First-principles data

With r2SCAN, we obtain for Zr<sub>2</sub>FeIn [P4/mmm] (remark: doubtful: it relaxed to a cell whose proportions differ from the given one's by over 8%) an elastic constant C12 of 63.35 GPa, an elastic constant C13 of 93.33 GPa, an elastic constant C33 of 142.2 GPa, an elastic constant C44 of 26.79 GPa, a largest spin moment on one atom of 2.075 μB and a Poisson's ratio (Hill average) of 0.360.